First-principles data

amorphous mixed oxide of indium, gallium and zinc in the atomic proportions 2:1:3, O atom (neighbours In at 2.08 Å (which has 5 O), In at 2.09 Å (4 O), In at 2.18 Å (6 O); 2.61 Å from the defect) at an O vacancy (charge 0; the missing O was bonded to 3 In and 1 Zn; nearest metals In at 1.7 Å, Zn at 1.9 Å, In at 2.5 Å, In at 2.6 Å and In at 3.2 Å) | r²SCAN with half a core hole (remark: such values missed their lab check; a learned potential made the glass; includes a lasting rearrangement of the glass) | O K-edge XAS onset shift vs. the same atom in the defect-free structure -1.31 eV | shift in the center of gravity of the O K-edge absorption relative to the same atom without the defect -0.31 eV
amorphous mixed oxide of indium, gallium and zinc in the atomic proportions 2:3:1, O atom (of a hydroxyl; neighbours Ga at 2.10 Å (which has 6 O), In at 2.29 Å (6 O), Zn at 2.32 Å (5 O); H at 0.989 Å; 0.99 Å from the defect) at interstitial H (charge +1; as a hydroxyl; nearest metals Ga at 2.5 Å, Zn at 2.6 Å, Zn at 2.8 Å, In at 2.9 Å and In at 2.9 Å) | LAK with a full core hole on r²SCAN geometries (remark: such values missed their lab check; a learned potential made the glass) | O K-edge XAS onset shift vs. the same atom in the defect-free structure 2.02 eV | shift in the center of gravity of the O K-edge absorption relative to the same atom without the defect 0.55 eV
amorphous mixed oxide of indium, gallium and zinc in the atomic proportions 1:2:1, O atom (neighbours Ga at 1.85 Å (which has 4 O), Ga at 1.95 Å (4 O), Ga at 1.97 Å (4 O); 2.09 Å from the defect) at an O vacancy (charge +2; the missing O was bonded to 2 Ga and 1 Zn; nearest metals Ga at 1.9 Å, Zn at 2.3 Å, Ga at 2.6 Å, Zn at 3.2 Å and Zn at 3.2 Å) | LAK with a full core hole on r²SCAN geometries (remark: such values missed their lab check; a learned potential made the glass) | O K-edge XAS onset shift vs. the same atom in the defect-free structure -0.79 eV | shift in the center of gravity of the O K-edge absorption relative to the same atom without the defect -0.27 eV
amorphous InGaZnO4 of low density (5.24 g/cm³), O atom (of a hydroxyl; neighbours Zn at 2.00 Å (which has 4 O), Zn at 2.06 Å (4 O), Zn at 2.11 Å (4 O); H at 0.987 Å; 0.99 Å from the defect) at interstitial H (charge +1; as a hydroxyl; nearest metals Zn at 2.4 Å, Zn at 2.4 Å, Zn at 2.7 Å, In at 2.8 Å and Ga at 2.9 Å) | r²SCAN with a full core hole (remark: such values missed their lab check; a learned potential made the glass; includes a lasting rearrangement of the glass) | O K-edge XAS onset shift vs. the same atom in the defect-free structure 1.83 eV | shift in the center of gravity of the O K-edge absorption relative to the same atom without the defect 0.97 eV